| crystal | symmetry | case | method | result |
|---|---|---|---|---|
| ZrNbCo4 | F-43m, no. 216 | Sc replacing Zr (ScZr), 1/4 substitution | PBEsol | substitution energy E_sub 0.03 eV |
| La2ScAlO6 | R3 | neutral Al-on-La antisite (site 2 of 2), 30-atom cell | evGW0@PBEsol | calculated largest energy gap near the Fermi level 6.241 eV; calculated HOMO-LUMO energy gap ΔE_HL 6.241 eV |
| Sr3Fe2SnO9 | P-3, no. 147 | - | HISS | max. atomic spin moment m_s 3.767 μ_B |
| TiVO4 | C2/m | (001) surface, 6.2 Å film | HSE06 | conduction band minimum below the vacuum level 5.31 eV |
| VCu4Ru4 | I4/mmm | - | HSE03 | calculated E_gap 0.00 eV |
| Zr3Ti3C2N4 | Pmm2, no. 25 | Hf replacing Zr (HfZr) (next to 6 N), 16.7% Hf-doped | HSE03 | density of states within about 0.4 eV of the Fermi energy 0.282 states/eV per atom |
| Mn2Al5 | R-3m, no. 166 | neutral Al vacancy (VAl) (11-fold site), supercell of 28 atoms | MGGAC | density of states within about 0.4 eV of the Fermi energy 0.561 states/eV per atom |
| Mg3Ga2Al | - | film, in (010) orientation,, ~7 Å thick ({001} of the parent tetragonal lattice) | PBEsol | unit-cell parameter a 5.673 angstrom; b-axis length 5.846 angstrom; mean nearest-neighbour distance 2.796 angstrom; distance between the outermost atomic planes 4.730 angstrom |